formula & space group & system & theory & result \\
\hline
HfMoN₂ & P6̄m2, no. 187 & +1% biaxial strain parallel to (112̄0) & CHGNet 0.3.0 (machine-learned potential) & energy relative to the unstrained cell 0.813 meV/atom; mean in-plane stress, positive in tension 1.092 GPa \\
ordered W₀.₂₅Mo₀.₇₅Te₂ & Imm2, no. 44 & -0.75% [100] uniaxial strain & rev-vdW-DF2 & energy relative to the unstrained cell 0.571 meV/atom; uniaxial stress, positive in tension -0.917 GPa \\